First-principles data

r2SCAN with spin–orbit coupling gives holes in Ba2VN3 in Cmce a maximum power factor divided by relaxation time at 300 K of 6.6 ×10¹⁰ W/(m K² s), a maximum power factor divided by relaxation time at 600 K of 16 ×10¹⁰ W/(m K² s) and a maximum power factor divided by relaxation time at 900 K of 21 ×10¹⁰ W/(m K² s).
r²SCAN predicts that Li6PS5I in Cc has a static dielectric constant ε_0 of 8.
r2SCAN with spin–orbit coupling predicts that conduction electrons in barium ditelluride in #140 (remark: The undoped crystal's own electrons and holes change the coefficient by 10 μV/K or more up to 10¹⁸ per cm³ at 600 K and up to 10¹⁹ at 900 K, and the second set's often at heavier doping and lower temperature too. Those values hang on the gap, and on giving electrons and holes the same relaxation time. r2SCAN usually makes a gap too narrow. HSE06 gives these bands a gap of 1.06 eV) has a Seebeck coefficient α for a doping density of 1e+18/cm³ at 300 K of -571 μV/K, a Seebeck coefficient α for a doping density of 1e+19/cm³ at 300 K of -374 μV/K, a Seebeck coefficient α for a doping density of 1e+20/cm³ at 300 K of -193 μV/K and a Seebeck coefficient α for a doping density of 1e+21/cm³ at 300 K of -80 μV/K.
HSE06 with spin–orbit coupling gives conduction electrons in potassium monophosphide in #19 a Seebeck coefficient α for a doping density of 1e+18/cm³ at 300 K of -475 μV/K, a Seebeck coefficient α for a doping density of 1e+19/cm³ at 300 K of -280 μV/K, a Seebeck coefficient α for a doping density of 1e+20/cm³ at 300 K of -110 μV/K and a Seebeck coefficient α for a doping density of 1e+21/cm³ at 300 K of -33 μV/K.
r²SCAN gives BaAuSn3 in #107 a λ of 0.31, a percentage of the electron-phonon coupling constant λ from the three lowest branches of 31 %, a T_c of 0.00 K, a superconducting Tc from anisotropic theory of 0.00 K, an electronic heat capacity coefficient renormalised by electron-phonon coupling of 3.5 mJ/(K² mol of formula units) and a N(E_F) for both spins of 0.23 per eV per atom.
r²SCAN gives LaGa3(BO3)4 in #155 (at 600 kelvin) a phonon thermal conductivity in the a direction inside one 100 nm grain of 2.6 W m-1 K-1, a b-axis κ_ph within one 100 nm crystallite of 2.6 W m-1 K-1 and a lattice thermal conductivity along the c axis within a single 100 nm grain of 2.4 W m-1 K-1.
HSE06 predicts that BiMg2O2(AsO4) in #63 has an ε_∞ of 3.31, a refr. index of 1.82, an optical anisotropy Δn of 0.130, a reflectivity below the band gap of 0.084 and an electronic polarizability of 13.6 Å³ per formula unit.
r2SCAN with spin–orbit coupling gives conduction electrons in Y4Te3Se2S2 in #12 a Seebeck coefficient α for a doping density of 1e+18/cm³ at 600 K of -651 μV/K, a Seebeck coefficient α for a doping density of 1e+19/cm³ at 600 K of -454 μV/K, a Seebeck coefficient α for a doping density of 1e+20/cm³ at 600 K of -268 μV/K and a Seebeck coefficient α for a doping density of 1e+21/cm³ at 600 K of -101 μV/K.